DFT results

With HISS, we obtain for nitrogen substituting for oxygen near the interface of amorphous Al2O3 on amorphous InGaZnO4 (2.5 Å into the a-InGaZnO4 from interface 1) (remark: one site in one model; shallow levels aren't counted; a nearby site is lower; a lower state of another sort isn't counted; includes a wider rearrangement of the stack; its depth differs with its charge) a preferred charge state for a Fermi level at the valence band top of amorphous InGaZnO4 of 3 e and a stable charge state with the Fermi level at the conduction band minimum of a-InGaZnO4 of -1 e. Calculations on an O vacancy with added H near the interface of amorphous SiO2 on amorphous InGaZnO4 (model 2) (0.4 Å into the amorphous SiO2 from interface 1) with HISS (remark: one site in one model; shallow levels aren't counted; the passivant doesn't stay bonded at the defect; includes a wider rearrangement of the stack; its depth differs with its charge) yield a preferred charge state for a Fermi level at the valence band top of amorphous InGaZnO4 of 3 e and a stable charge state with the Fermi level at the conduction band minimum of a-InGaZnO4 of 1 e. With HISS, we obtain for oxygen interstitial near the heterointerface of an amorphous HfO2 film on amorphous InGaZnO4 (1.4 Å inside a-InGaZnO4 from interface 1, coordinated by 1 O (q = +2) or by 1 Ga and 3 Zn (q = -2)) (remark: one site in one model; shallow levels aren't counted; includes a wider rearrangement of the stack; the defect moves or rebonds away from this site) a preferred charge state for a Fermi level at the valence band top of amorphous InGaZnO4 of 2 e and a stable charge state with the Fermi level at the conduction band minimum of a-InGaZnO4 of -2 e.